We ran r2SCAN on monoclinic Mn2Pd8Bi (space group C2/m) and found that its density of states at the Fermi energy including spin-orbit interaction is 0.35 per eV per atom.
We ran r2SCAN on rhombohedral Hf2Ti2Nb3 (space group R-3m) and found that its density of states at the Fermi energy including spin-orbit interaction is 1.27 per eV per atom and its E_coh with spin-orbit coupling is 5.70 eV/atom.
We ran r2SCAN on cubic InIr4Se8 (space group F-43m) and found that its density of states at the Fermi energy including spin-orbit interaction is 0.57 per eV per atom.
We ran r2SCAN on orthorhombic Au4ZnIn (space group Imma) and found that its density of states at the Fermi energy including spin-orbit interaction is 0.29 per eV per atom.
When tetragonal TaZnGaAl (space group I-4m2) is calculated with r2SCAN, the density of states at the Fermi energy including spin-orbit interaction is 0.29 per eV per atom.
We ran r2SCAN on orthorhombic Sr2IrSi3 (space group Fmmm) and found that its density of states at the Fermi energy including spin-orbit interaction is 0.40 per eV per atom.
We ran r2SCAN on Hf3CoPd2Al3 (space group P-62m) and found that its density of states at the Fermi energy including spin-orbit interaction is 0.61 per eV per atom.
When InGa7Sn2 (space group Cmmm) is calculated with r2SCAN, the density of states at the Fermi energy including spin-orbit interaction is 0.35 per eV per atom.
When monoclinic Li2BiMnS4 (space group P2/m) is calculated with r2SCAN, the density of states at the Fermi energy including spin-orbit interaction is 0.35 per eV per atom.
We ran r2SCAN on Ca8IrPt2 (space group Cm) and found that its density of states at the Fermi energy including spin-orbit interaction is 0.43 per eV per atom and its E_coh with spin-orbit coupling is 3.51 eV/atom.
When SrPt2In7 (space group I4/mmm) is calculated with r2SCAN, the density of states at the Fermi energy including spin-orbit interaction is 0.47 per eV per atom.
When cubic YZrIr4 (space group F-43m) is calculated with r2SCAN, the density of states at the Fermi energy including spin-orbit interaction is 0.67 per eV per atom and the E_coh with spin-orbit coupling is 6.67 eV/atom.
When Mn5Sb4 (space group P-6m2) is calculated with r2SCAN, the density of states at the Fermi energy including spin-orbit interaction is 0.58 per eV per atom.
We ran r2SCAN on orthorhombic HfPd3Pt4 (space group Immm) and found that its density of states at the Fermi energy including spin-orbit interaction is 0.66 per eV per atom.
We ran r2SCAN on VAu6In (space group P4/mmm) and found that its density of states at the Fermi energy including spin-orbit interaction is 0.46 per eV per atom.
When HfNi15Sn4 (space group P4/mmm) is calculated with r2SCAN, the density of states at the Fermi energy including spin-orbit interaction is 0.44 per eV per atom.
We ran r2SCAN on HfTi5Ga6 (space group Immm) and found that its density of states at the Fermi energy including spin-orbit interaction is 0.62 per eV per atom.
When trigonal Hf3N2 (space group P-3m1) is calculated with r2SCAN, the density of states at the Fermi energy including spin-orbit interaction is 0.51 per eV per atom and the E_coh with spin-orbit coupling is 7.04 eV/atom.
We ran r2SCAN on orthorhombic Pd5Cu6Au (space group Cmmm) and found that its density of states at the Fermi energy including spin-orbit interaction is 0.24 per eV per atom.
We ran r2SCAN on orthorhombic Sr3Au2Ga3 (space group Cmcm) and found that its density of states at the Fermi energy including spin-orbit interaction is 0.72 per eV per atom.
When monoclinic RuAgSb6 (space group C2/m) is calculated with r²SCAN+rVV10, the density of states at the Fermi energy including spin-orbit interaction is 0.43 per eV per atom.
When Ti2W3As4 (space group Cm) is calculated with r2SCAN, the density of states at the Fermi energy including spin-orbit interaction is 0.31 per eV per atom.
We ran r2SCAN on Sr2Ir3ZnSi4 (space group P-4m2) and found that its density of states at the Fermi energy including spin-orbit interaction is 0.53 per eV per atom.
When monoclinic PtVTe4 (space group P2/m) is calculated with r²SCAN+rVV10, the density of states at the Fermi energy including spin-orbit interaction is 0.42 per eV per atom.